DFT results

With EAM (force field), we obtain for WMoAl10 [P312] (+2% biaxial strain in the (0001) plane, other dimensions held) a strain energy of 5.906 meV per atom and an avg. in-plane stress (+ = tension) of 2.486 GPa.